First-principles data

dissociation of adsorbed SiBr3I into SiBr2I* and Br* on Si-terminated Mo5Si3(110) by optB88-vdW//rev-vdW-DF2 (remark: not checked against measurements) → reaction energy E_rxn, non-interacting separate adsorbates -1.82 eV
elementary step CH3NCH* + O* → CH3NC* + OH* on Ni(111) by r2SCAN+rVV10//rev-vdW-DF2 (remark: not checked against measurements) → reaction energy E_rxn, non-interacting separate adsorbates -0.03 eV
elementary step CCH2CHCC* + O* → CCHCHCC* + OH* on Ir(100) by rev-vdW-DF2 (remark: not checked against measurements) → reaction energy E_rxn, non-interacting separate adsorbates -0.16 eV
reaction Al(dmap)I* → Al(dmap)* + I* on Al/Cu-terminated η2-CuAl(001) (axes b < c < a), dmap: 1-dimethylamino-2-propoxide by r2SCAN+rVV10//rev-vdW-DF2 (remark: this method puts whole depositions too far uphill) → reaction energy E_rxn, non-interacting separate adsorbates 0.05 eV